Simulation summary

trimethylsilylated amorphous SiO2 (2.1 OSi(CH3)3 nm⁻², 2.1 OH nm⁻²), etch step (*O)3Si(OH) + H2O(g) → (*O)2Si(OH)2 + *OH (H2O breaking the Si-O back bond), at the Si that starts bonded to O at 1.60, O at 1.61, O at 1.62 and O at 1.65 Å, whose 1.65 Å bond breaks, 1.45 nm² cell by r²SCAN+rVV10 (remark: one patch of a glass that a learned potential made; one site of one small amorphous model; charges from the smooth valence density) -> Bader charge on the reacting Si in the TS 3.24 e, Bader charge on the reacting H in the TS 0.74 e